DFT results

Q: What does LDA give for orthorhombic Sn₂Si₂CGe₃ [Amm2]?
A: The mean atomic volume is 20.5 Å³ per atom.

Q: What does SevenNet-0 (machine-learned potential) give for tetragonal Mn-Co-Cu-Al compound Mn₃CoCu₂Al₆ [P4/mmm]?
A: The mean atomic volume is 12.9 Å³ per atom.